Task: estimate the r2SCAN result for orthorhombic calcium tin oxide (T/K = 600).
Answer: frequency ω at which the normalized cumulative κ_L reaches 50% 77 1/cm and frequency ω at which the normalized cumulative κ_L reaches 90% 333 1/cm

Q: What does r2SCAN give for Al₂GeSe (I4̄2d) (T/K = 600)?
A: The frequency ω at which the normalized cumulative κ_L reaches 50% is 50 1/cm and the frequency ω at which the normalized cumulative κ_L reaches 90% is 116 1/cm.

Task: estimate the r2SCAN result for TlCr₃S₅ (C2/m) (T/K = 600).
Answer: frequency ω at which the normalized cumulative κ_L reaches 50% 127 1/cm and frequency ω at which the normalized cumulative κ_L reaches 90% 208 1/cm

Q: What does r2SCAN+rVV10 give for AgZn₂InTe₄ (I4̄2m) (T/K = 300)?
A: The frequency ω at which the normalized cumulative κ_L reaches 50% is 25 1/cm and the frequency ω at which the normalized cumulative κ_L reaches 90% is 69 1/cm.

Task: estimate the r2SCAN+rVV10 result for CaIn₂Se₄ (Cccm) (T/K = 300).
Answer: frequency ω at which the normalized cumulative κ_L reaches 50% 36 1/cm and frequency ω at which the normalized cumulative κ_L reaches 90% 103 1/cm

Q: What does r2SCAN+rVV10 give for BaAgAuSnSe4 (C2) (at 300 K)?
A: The frequency ω at which the normalized cumulative κ_L reaches 50% is 20 1/cm and the frequency ω at which the normalized cumulative κ_L reaches 90% is 62 1/cm.

Task: estimate the r2SCAN+U result for MgNiO₂ (I4₁/amd) (T/K = 600).
Answer: frequency ω at which the normalized cumulative κ_L reaches 50% 79 1/cm and frequency ω at which the normalized cumulative κ_L reaches 90% 261 1/cm

Task: estimate the r2SCAN+U+rVV10 result for CoTeO4 (P2/m) (at 600 K).
Answer: frequency ω at which the normalized cumulative κ_L reaches 50% 80 1/cm and frequency ω at which the normalized cumulative κ_L reaches 90% 276 1/cm

Q: What does r2SCAN give for LiRaYS₃ (Cmcm) (T/K = 600)?
A: The frequency ω at which the normalized cumulative κ_L reaches 50% is 52 1/cm and the frequency ω at which the normalized cumulative κ_L reaches 90% is 163 1/cm.

Task: estimate the r2SCAN+rVV10 result for BaYCuTe3 (Cmcm) (at 600 K).
Answer: frequency ω at which the normalized cumulative κ_L reaches 50% 35 1/cm and frequency ω at which the normalized cumulative κ_L reaches 90% 101 1/cm

Q: What does r2SCAN give for ordered ZnSe₀.₂S₀.₈ (P3m1) (T/K = 300)?
A: The frequency ω at which the normalized cumulative κ_L reaches 50% is 48 1/cm and the frequency ω at which the normalized cumulative κ_L reaches 90% is 95 1/cm.

Q: What does r2SCAN give for IrPTe (P21/c) (at 300 K)?
A: The frequency ω at which the normalized cumulative κ_L reaches 50% is 89 1/cm and the frequency ω at which the normalized cumulative κ_L reaches 90% is 132 1/cm.

Q: What does r2SCAN give for Mg₈B₅N₁₀I (Imma) (T/K = 300)?
A: The frequency ω at which the normalized cumulative κ_L reaches 50% is 80 1/cm and the frequency ω at which the normalized cumulative κ_L reaches 90% is 259 1/cm.

Task: estimate the r2SCAN result for copper trifluoride (CuF₃) (P6₃22) (T/K = 300).
Answer: frequency ω at which the normalized cumulative κ_L reaches 50% 94 1/cm and frequency ω at which the normalized cumulative κ_L reaches 90% 208 1/cm

Q: What does r2SCAN+U give for Cu₂NiO₄ (C2/c) (T/K = 300)?
A: The frequency ω at which the normalized cumulative κ_L reaches 50% is 69 1/cm and the frequency ω at which the normalized cumulative κ_L reaches 90% is 176 1/cm.

Q: What does r2SCAN+U give for o-LuFeO₃ (T/K = 300)?
A: The frequency ω at which the normalized cumulative κ_L reaches 50% is 59 1/cm and the frequency ω at which the normalized cumulative κ_L reaches 90% is 247 1/cm.